Calculated properties

## ScPd₂Ag (P4/mmm)
PBEsol results
formation enthalpy: -0.7 eV atom⁻¹

## Cd₂GeTe₄ (I4̄)
r2SCAN results
m_e*: 0.13 m_e

## Ga₂Al₅P₄As₃ (R3m)
LDA results
remark: doubtful: it includes the strain energy of another functional's geometry
formation enthalpy: -0.5 eV atom⁻¹

## half-Heusler TiCoSb, uniaxial [110] strain of -1%
sX-LDA results
calculated lowest direct bandgap: 1.853 eV

## Ir2Co4AlGa5 (I4/mmm)
HSE03 results
magnetic moment: 0.3 μ_B/atom

## Cd3Te2Cl2 (I213)
PBE0-1/3+SOC results
average volume per atom: 31 Å^3/atom

## half-Heusler TaFeSb
PET-OMat-S (machine-learned potential) results
formation enthalpy: -0.3 eV atom⁻¹

## PtRhCu₂ (Fm3̄m)
PBEsol results
lowest zone-center optical phonon frequency (negative if imaginary): 137.2 cm-1

## In3Te4 (R-3m), +1.5% uniaxial strain along [1-100]
r2SCAN+D3(BJ)-ATM+SOC results
calculated band gap E_g: 0.0 eV

## ZnO2 (Pa-3), -3% biaxial strain in the (001) plane
PBEsol results
remark: without LO-TO splitting
top zone-centre optical mode: 886 cm-1

## LiSrAs (P4/nmm), with the lattice vectors of LiSrP
HISS+SOC results
calculated lowest direct bandgap: 1.454 eV

## greenockite (CdS), uniaxial [11̄00] strain of -2.25%
HSE06 results
calculated band gap E_g: 2.1 eV
lab value: unstrained CdS (wurtzite, P63mc): band gap = 2.42 eV (at Γ)